Simulation summary

We ran LDA on AuIn2 in Fm-3m (+1% biaxial strain in the (110) plane, other dimensions held) and found that its lowest zone-center optical phonon frequency (negative if imaginary) is 118.0 cm⁻¹. When Fe8Mo in I4/mmm, #139 is calculated with PBEsol (remark: doubtful), the lowest zone-center optical phonon frequency (negative if imaginary) is 131.9 cm⁻¹. We ran PBEsol on ordered Mg0.5Hg0.5S in Cm, #8 and found that its lowest zone-center optical phonon frequency (negative if imaginary) is 25.70 cm⁻¹. We ran PET-OMat-S (machine-learned potential) on chalcopyrite AlAgS2 (ε_biax = -1.2% in the (110) plane) and found that its lowest zone-center optical phonon frequency (negative if imaginary) is 32.03 cm⁻¹.